First-principles data

Al$_2$MnCu intermetallic in P4/mmm, (110) face, t$_{film}$ = 4.0 Å; DFT-r2SCAN; density of states within about 0.2 eV of the Fermi level: 0.497 states/eV per atom; spin polarisation near the Fermi level: -56.35 %; largest spin moment on one atom: 3.510 μB
ZrSi2 in Fddd; DFT-r2SCAN; density of states within about 0.2 eV of the Fermi level: 0.309 states/eV per atom
rock-salt lanthanum monotelluride in Fm$\bar{3}$m; PBE+D3(BJ); density of states within about 0.2 eV of the Fermi level: 0.710 states/eV per atom; mean Fermi velocity: 6.244 10⁵ m/s
(111) fluorite-type cobalt disilicide surface, t$_{film}$ = 18.3 Å; DFT (LDA); density of states within about 0.2 eV of the Fermi level: 0.469 states/eV per atom
cobalt gold silicide CoAuSi$_2$ in Pmn2$_1$; PW91; density of states within about 0.2 eV of the Fermi level: 0.368 states/eV per atom
Al (aluminum), (111) face, t$_{film}$ = 13.8 Å; DFT (LDA); density of states within about 0.2 eV of the Fermi level: 0.440 states/eV per atom
cobalt nickel silicide CoNiSi$_2$ in P2$_1$, (001) face, t$_{film}$ = 8.8 Å; r2SCAN+rVV10; density of states within about 0.2 eV of the Fermi level: 0.472 states/eV per atom
LaNiBN in P4/nmm, (100) surface, 7.4 Å film; DFT-r2SCAN; density of states within about 0.2 eV of the Fermi level: 0.416 states/eV per atom
NaFeAs (sodium iron arsenide), (100) thin film, ~8 Å thick, indexed on the ordered crystal's axes, outermost As replaced by Sn; DFT-r2SCAN; density of states within about 0.2 eV of the Fermi level: 0.502 states/eV per atom; spin polarisation near the Fermi level: -8.84 %; largest spin moment on one atom: 2.752 μB
(110) Heusler SnMnNi$_2$ surface, t$_{film}$ = 6.3 Å; DFT-PBEsol; density of states within about 0.2 eV of the Fermi level: 0.588 states/eV per atom; spin polarisation near the Fermi level: -18.09 %; largest spin moment on one atom: 3.666 μB
PtSb2 in P-3m1, (10-10) surface, 13.8 Å film; PBE+D3(BJ)-ATM+SOC; density of states within about 0.2 eV of the Fermi level: 0.514 states/eV per atom
Ti$_2$CN in P4/mmm; DFT-r2SCAN; density of states within about 0.2 eV of the Fermi level: 0.303 states/eV per atom; mean Fermi velocity: 6.276 10⁵ m/s